DFT results

* I41/amd Sn(110) on Pbca ZnAs(001): r²SCAN+rVV10 (remark: this method failed a lab check: work of separation) work of separation W_sep 0.82 J/m^2
* Ru₃Al deposited on ZrO₂: DFT (r2SCAN) (remark: a learned potential made the glass; this method failed a lab check: effective work function on HfO₂) effective work function (EWF) 4.207 eV
* F-43m AlSb(110) on R3c Ag3AsS3(11-20): r²SCAN+rVV10 work of separation W_sep 0.76 J/m^2, minimum atom–atom distance between film and substrate 2.30 Å, interface dipole potential 0.34 eV
* Pm-3n W(100) on Fd-3m YNi2(100): r²SCAN+rVV10 work of separation W_sep 5.05 J/m^2, minimum atom–atom distance between film and substrate 2.44 Å, contact potential difference Φ(W) − Φ(YNi₂) 0.41 eV
* Ge with a Si₀.₉Y₀.₁O₁.₉₅ overlayer: dielectric-dependent PBE0 (remark: a learned potential made the glass; this method failed its lab check) calculated Eg,ins 8.859 eV
* marcasite-type NiSb₂(010)/tetragonal SrCu₂O₂(100) interface: r²SCAN+rVV10 (remark: this method failed a lab check: work of separation) work of separation W_sep 0.91 J/m^2
* CoAl(110) on ThO2(110) (fluorite structure): r²SCAN+rVV10 separation between the metal and substrate slabs 2.45 Å
* Mg deposited on HfSiO₄: DFT (r2SCAN) (remark: a learned potential made the glass) vacuum work function of the separated metal slab 3.519 eV
* Al₀.₂₅Ga₀.₇₅Sb/AlSb interface on Al₀.₃₁₂₅Ga₀.₆₈₇₅Sb(110): HSE06+SOC conduction band discontinuity ΔEc (positive if higher in AlSb) 0.290 eV, valence band discontinuity ΔEv (positive if higher in Al₀.₂₅Ga₀.₇₅Sb) 0.321 eV, calculated band gap of Al₀.₂₅Ga₀.₇₅Sb 0.860 eV, calculated band gap of AlSb 1.471 eV
* Im-3m Ta(100) on P21/c TaON(11-1): r²SCAN+rVV10 minimum atom–atom distance between film and substrate 2.07 Å, interface dipole potential -0.46 eV
* hexagonal TaB₂(101̄2)/cubic MgSe₂(100) interface: r²SCAN+rVV10 (remark: this method failed a lab check: work of separation) work of separation W_sep 2.68 J/m^2
* As in place of Si at the interface of SiO2 on Si(111), abrupt model, 1.95×10¹⁴ per cm²: DFT (r2SCAN) (remark: includes band bending; an idealized interface; this method failed its lab check) ΔV_dopant (electron energy, SiO₂ − Si) -0.78 eV
* KTaO₃/BiScO₃ interface on KNbO₃(001): a dielectric-dependent hybrid+SOC (remark: this method failed a lab check: barrier for electrons) conduction band discontinuity ΔEc (positive if higher in BiScO₃) 0.540 eV
* MoB/AlN(101̄0) stack: r²SCAN with HSE06 band edges (remark: this method failed its lab check) n-SBH 2.75 eV, p-SBH 2.86 eV
* MgCu2-type HfMo₂(111)/cubic InSb(111)A interface: r²SCAN+rVV10 minimum atom–atom distance between film and substrate 2.79 Å
* In0.6875Al0.3125As/InP on InP(110): HSE06+SOC conduction band discontinuity ΔEc (positive if higher in InP) -0.008 eV, valence band discontinuity ΔEv (positive if higher in In₀.₆₈₇₅Al₀.₃₁₂₅As) 0.368 eV, calculated band gap of In₀.₆₈₇₅Al₀.₃₁₂₅As 1.024 eV, calculated band gap of InP 1.384 eV
* ScGa₂/diamond(001) stack: r²SCAN with HSE06 band edges (remark: this method failed its lab check) n-SBH 4.10 eV, p-SBH 1.20 eV
* Cmcm CaTi2O4(010) on P21/c SrBiO3(011): r²SCAN+rVV10 minimum atom–atom distance between film and substrate 1.86 Å, interface dipole potential -0.40 eV
* Pm-3m MgAg(111) on Fm-3m ZrO2(111): r²SCAN+rVV10 with HSE06 band edges (remark: this method failed a lab check: a barrier's change between two metals on one substrate) n-SBH 0.32 eV, p-SBH 4.67 eV
* interstitial fluorine at an abrupt SiO₂/Si(110) interface, areal density 1.59 × 10¹⁴ cm⁻²: hybrid DFT (HSE06) (remark: another sort of site lies lower; energies inside the insulator are largely the cost of charging the slab; an idealized interface; this method failed its lab check) energy change on moving from the main interface site to an interstitial site in the bulk of silicon 1.22 eV, energy difference, interfacial interstitial minus principal interface site 0.00 eV, interfacial substitutional (O site) energy offset from the main interface site -1.42 eV
* crystalline WAlC₂ deposited on ZrO₂, with 7 interfacial O atoms per nm²: r²SCAN with HSE06 band edges (remark: a learned potential made the glass; doubtful) p-SBH 4.197 eV
* In0.125Al0.125Ga0.75N/Al0.0625Ga0.9375N on Al0.0625Ga0.9375N(0001): HSE06+SOC (remark: this method failed a lab check: barrier for holes) valence band discontinuity ΔEv (positive if higher in In₀.₁₂₅Al₀.₁₂₅Ga₀.₇₅N) 0.141 eV
* cubic GaSb(110)/orthorhombic SnS(100) interface: r²SCAN+rVV10 work of separation W_sep 0.32 J/m^2, minimum atom–atom distance between film and substrate 3.23 Å, interface dipole potential 0.29 eV
* Si0.5625Ge0.4375/Ge on Ge(110): HSE06+SOC conduction band discontinuity ΔEc (positive if higher in Ge) 0.186 eV, valence band discontinuity ΔEv (positive if higher in Si₀.₅₆₂₅Ge₀.₄₃₇₅) -0.345 eV, calculated band gap of Si₀.₅₆₂₅Ge₀.₄₃₇₅ 0.875 eV, calculated band gap of Ge 0.716 eV